[r2SCAN ΔSCF on r2SCAN+rVV10 geometries] fluorine-terminated m-HfO₂(001) with a bridging F density of 7.6 nm⁻², N atom (bonded to N and O) of intact adsorbed N2O, surface coverage 0.95 nm⁻² (remark: not checked against measurements; one of several forms of this termination; the surface is metastable, as it has a lower form): initial-state part of the N 1s shift (relative to N bonded to N and O in gaseous N2O) = 1.09 eV